DFT results

hcp Fe, (10-10) slab | DFT (r2SCAN) | surface energy γ 1.52 J/m^2 [measured: Fe (δ, Im-3m): mean surface energy 2.22 J/m² (high temperature, printed temperature unit doubtful)]
RbPO3 in R3m, no spin | DFT (r2SCAN) | theoretical density 2.96 g/cc | energy of cohesion 4.71 eV per atom
Ni2Pd9InSe2 in No. 123 | DFT (r2SCAN) | average volume per atom 15.8 A^3/atom
NiCr2ZrO6 in No. 164 | r2SCAN+U | theoretical density 4.56 g/cc | energy above the convex hull of competing phases 333 meV atom⁻¹
La12Cu5Si3BSe12S16 in No. 1 | hybrid DFT (HSE06) | calculated band gap Eg 2.39 eV
MnAl5 in No. 189, (11-20) slab | DFT (r2SCAN) | surface energy γ 1.08 J/m^2
InGe2 in No. 141 | DFT (r2SCAN) | average volume per atom 26.5 A^3/atom
YMnAl4 in No. 216 | DFT (r2SCAN) | maximum local magnetic moment 4.09 μ_B | net magnetization 0.00 T | absolute spin polarisation at the Fermi level 0.00 % | energy by which FM order is favored over the best competing order -139 meV per magnetic atom
ScSiBi4 in No. 13 | r2SCAN+rVV10 | E_f -0.21 eV per atom
Be4As2Te in No. 137 | diffusion Monte Carlo on cohesion (with LDA's fixed nodes, against r2SCAN+rVV10) | change in cohesive energy on going from DFT to diffusion QMC -0.34 eV per atom
BaMnFe4O8 in No. 159 | r2SCAN+U | B0 140 GPa
CoIr2Te4 in No. 227 | DFT (r2SCAN) | average volume per atom 24.2 A^3/atom
LiMn2In in F-43m | DFT (r2SCAN) | shear modulus μ 42 GPa | Young's modulus (Y) 102 GPa
ThSe2 in No. 62, (100) slab | r2SCAN+rVV10 | surface energy γ 0.75 J/m^2
NiPt in R-3m | DFT (r2SCAN) | theoretical density 15.74 g/cc | energy above the convex hull of competing phases 20 meV atom⁻¹ | energy of cohesion 5.28 eV per atom | electronic DOS g(EF) 0.61 per eV per atom
ZrCO4 in No. 121 | r2SCAN+rVV10 | net magnetic moment μ 0.00 μB per atom